## LaRb2CsI6 (R3, no. 146)
PET-MAD-S 1.6+D3(BJ) (machine-learned potential) results
elastic constant C44: 2.99 GPa
Poisson's ratio (Hill average): 0.396
longitudinal speed of sound in a polycrystal: 1.845 km/s
transverse speed of sound in a polycrystal: 0.766 km/s
elastic Debye temperature: 68.47 K

## VHfWO6 (P2, no. 3)
LDA results
net moment: 0.07 μB/atom